GGA-PBEsol gives a neutral carbon interstitial (C(i)) in trigonal Si2CGe (space group No. 156) (32-atom host supercell) a maximum host-atom displacement of 1.768 Å.

GGA-PBEsol gives a neutral oxygen interstitial (O(i)) in monoclinic Zn2MgO3 (space group No. 4) (24-atom host supercell) a maximum host-atom displacement of 1.016 Å.